* LaLuAl$_{2}$O$_{6}$ (Pmma), -2.4% biaxial strain in the (010) plane: PBE atomic volume 10.3 Å³ per atom
* chalcopyrite MgSiSb$_{2}$: PET-OMAD-S (machine-learned potential) atomic volume 29.8 Å³ per atom